DFT results

Compound; Symmetry; System; Functional; Remark; Result
w-BN; -; [11-20]–[1-100] shear strain: +2.25%; non-SCC DFTB (tight binding); -; softest optical mode frequency at q = 0 (negative if unstable) 461.3 cm-1
Mg₂Cd₃Se₂Te₃; #44; 4 GPa; GGA-PBEsol; -; softest optical mode frequency at q = 0 (negative if unstable) 21.45 cm-1
normal spinel Zn₂SnO₄; -; cell parameters taken from Zn₂PbO₄; r²SCAN; -; softest optical mode frequency at q = 0 (negative if unstable) 102.2 cm-1
KNa₂POS₃; #8; -; GGA-PBEsol; -; "softest optical mode frequency at q = 0 (negative if unstable) 75.38 cm-1; relative permittivity ε_r (electronic contribution, averaged over directions) 3.487; zero-frequency electronic refractive index (directional average) 1.867"
CaC2-type BaO₂; -; uniaxial [110] strain of +1.5%; GGA-PBEsol; -; softest optical mode frequency at q = 0 (negative if unstable) 125.7 cm-1
Ga₃BP₄; #115; under biaxial strain of +2.25% in the (001) plane; GGA-PBEsol; -; softest optical mode frequency at q = 0 (negative if unstable) 88.90 cm-1
TiV₂; #65; -; PET-OMat-S (machine-learned potential); -; softest optical mode frequency at q = 0 (negative if unstable) 98.94 cm-1
Zr2Co; I4/mcm; -; HSE; -; softest optical mode frequency at q = 0 (negative if unstable) 94.09 cm-1
MnWF₆; #148; -; GGA-PBEsol; -; softest optical mode frequency at q = 0 (negative if unstable) 50.73 cm-1
LiZn₂AlSe₄; #82; -; r2SCAN+D3(BJ); -; "softest optical mode frequency at q = 0 (negative if unstable) 75.66 cm-1; relative permittivity ε_r (electronic contribution, averaged over directions) 5.470; zero-frequency electronic refractive index (directional average) 2.339; birefringence Δn (n_e − n_o) -0.005"
Mg2HgZnTe4; Pmm2; -; N12; -; softest optical mode frequency at q = 0 (negative if unstable) 28.79 cm-1
Y₂SiSe; #123; -; GGA-PBEsol; -; softest optical mode frequency at q = 0 (negative if unstable) 98.86 cm-1
Ti₂VSi₃; #38; under biaxial strain of +1.6% in the (100) plane; HSE; -; softest optical mode frequency at q = 0 (negative if unstable) 161.7 cm-1
LaFe₂Si₂; #139; -; WC; -; softest optical mode frequency at q = 0 (negative if unstable) 153.3 cm-1
Ba₂ScFeO₆; #225; -; HSE; not the ground state; softest optical mode frequency at q = 0 (negative if unstable) 132.5 cm-1
CoB; Pnma; -1.6% biaxial strain in the (001) plane; MACE-MPA-0 (machine-learned potential); -; softest optical mode frequency at q = 0 (negative if unstable) 194.4 cm-1